First-principles data

* dimerized HO-Si(NH)-O-Si-CH3 surface subjected to +1.5% strain: PBE strain and crowding energy 0.66 eV per dimer
* HO–Si–CH2–Si(O)(O)–OH surface dimer under +0.5% strain: PBE strain and crowding energy 0.30 eV per dimer, ionisation energy 4.33 eV
* surface of H3CO–Si(NH)–O–Si–CH3 dimers: PBE strain and crowding energy 0.90 eV per dimer, ionisation energy 3.66 eV
* dimerized HO-Si(O)-O-Si-CH3 surface subjected to +0.5% strain: PBE strain and crowding energy 0.54 eV per dimer, ionisation energy 3.87 eV
* surface of H3CO–Si(O)–Si–CH3 dimers at a strain of +1%: PBE strain and crowding energy 0.89 eV per dimer, ionisation energy 3.89 eV
* oxygen-bridged dimer H2N–Si(CH2)–O–Si–H on a surface strained by +1.5%: PBE strain and crowding energy 1.01 eV per dimer, ionisation energy 4.00 eV
* H3CO-Si-O-Si(CH2)-OH dimer structure at a strain of −2%: PBE strain and crowding energy 1.24 eV per dimer, ionisation energy 3.35 eV
* Si–O–Si dimer capped by NC– on the left and –CN on the right under −1% applied strain: PBE strain and crowding energy 1.08 eV per dimer, ionisation energy 8.27 eV
* HO–Si–NH–Si(O)–OCH3 surface dimer under −1% strain: PBE strain and crowding energy 0.48 eV per dimer, ionisation energy 3.62 eV
* H3CO-Si(O)-CH2-Si-H dimer configuration: PBE strain and crowding energy 1.02 eV per dimer, ionisation energy 3.62 eV
* H2N–Si–CH2–Si(CH2)–OH dimers at +0.5% strain: PBE strain and crowding energy 1.68 eV per dimer, ionisation energy 3.29 eV
* surface of H2N–Si(NH)–Si–PH2 dimers at a strain of −1.9%: PBE strain and crowding energy 1.07 eV per dimer, ionisation energy 3.76 eV
* F–Si(CH2)–O–Si–CH3 dimer under +2% strain: PBE strain and crowding energy 0.96 eV per dimer
* Si–S–Si dimer with H2N– on the left Si atom and –Br on the right: PBE strain and crowding energy 0.86 eV per dimer, ionisation energy 5.35 eV
* H2P–Si(O)–Si–F surface dimer at −0.3% strain: PBE strain and crowding energy 1.16 eV per dimer, ionisation energy 5.17 eV
* H3C–Si(O)(O)–Si–H dimers at −1.5% strain: PBE strain and crowding energy 0.93 eV per dimer, ionisation energy 3.92 eV
* NC-Si-O-Si(O)-CH3 dimer structure at a strain of +1.5%: PBE strain and crowding energy 0.73 eV per dimer
* F–Si–CH2–Si(NH)–F dimers at −1% strain: PBE strain and crowding energy 1.16 eV per dimer, ionisation energy 5.17 eV
* CH2-bridged dimer HO–Si(NH)–CH2–Si–F with +0.5% applied strain: PBE strain and crowding energy 1.00 eV per dimer
* HO–Si(O)–NH–Si–H dimers: PBE strain and crowding energy 0.49 eV per dimer
* +1.5% strained NC-Si-O-Si(NH)-Br surface dimer: PBE strain and crowding energy 1.03 eV per dimer
* HO–Si–CH2–Si(NH)–NH2 surface dimer under −1% strain: PBE strain and crowding energy 1.19 eV per dimer, ionisation energy 3.71 eV
* HO–Si–CH2–Si–F dimers at +1.5% strain: PBE strain and crowding energy -0.05 eV per dimer, ionisation energy 5.22 eV
* H–Si–Si(O)–CH3 surface dimer under −0.5% strain: PBE strain and crowding energy 1.08 eV per dimer, ionisation energy 4.20 eV
* H3C–Si(NH)–O–Si(O)–OCH3 dimer: PBE strain and crowding energy 1.49 eV per dimer, ionisation energy 3.74 eV
* H2N–Si(μ-CH2)Si–CH3 dimer: PBE strain and crowding energy 0.93 eV per dimer
* H–Si(O)(O)–S–Si–OH dimer under +0.5% strain: PBE strain and crowding energy 0.72 eV per dimer, ionisation energy 4.78 eV
* H3CO–Si(O)(O)–Si–Cl dimers: PBE strain and crowding energy 0.73 eV per dimer, ionisation energy 4.54 eV
* H–Si–Si–F surface dimer under +1% strain: PBE strain and crowding energy 0.13 eV per dimer, ionisation energy 5.46 eV
* F–Si–CH2–Si(O)(O)–CN dimer under +1% strain: PBE strain and crowding energy 0.83 eV per dimer, ionisation energy 6.71 eV